First-principles data

| crystal | space group | system | theory | calculated band gap [eV] |
|---|---|---|---|---|
| tetragonal tungsten digermanide | I4/mmm | [110] axis strained uniaxially by -1% | PBEsol | 0.00 |